Simulation summary

CuCo<sub>5</sub> in P-62m was studied in DFT-r2SCAN, where its density of states within about 0.2 eV of the Fermi level equals 0.627 states/eV per atom, its spin polarisation near the Fermi level equals -57.31 % and its largest spin moment on one atom equals 1.791 μB.

Within SCAN, B2 NiAl in Pm-3m (at 12 GPa) is found to have a density of states within about 0.2 eV of the Fermi level of 0.370 states/eV per atom and a mean Fermi velocity of 7.951 10⁵ m/s.

Al<sub>3</sub>Ge<sub>2</sub> in P4/mbm was studied in DFT-PBE (remark: doubtful: it relaxed to a cell whose proportions differ from the given one's by over 8%), where its density of states within about 0.2 eV of the Fermi level equals 0.392 states/eV per atom.

SnZnY in Imma was studied in RPBE, where its density of states within about 0.2 eV of the Fermi level equals 0.581 states/eV per atom.

Within DFT-PBEsol, Sn<sub>2</sub>SbAuS<sub>5</sub> in P3m1 is found to have a density of states within about 0.2 eV of the Fermi level of 0.506 states/eV per atom.

KSbO2S in P4mm was studied in LAK (remark: doubtful), where its density of states within about 0.2 eV of the Fermi level equals 0.182 states/eV per atom.

Within revPBE, manganese in Fm-3m is found to have a density of states within about 0.2 eV of the Fermi level of 1.512 states/eV per atom and a mean Fermi velocity of 3.935 10⁵ m/s.

Within DFT-r2SCAN, In2GaNAs2 in P3m1 is found to have a density of states within about 0.2 eV of the Fermi level of 0.093 states/eV per atom.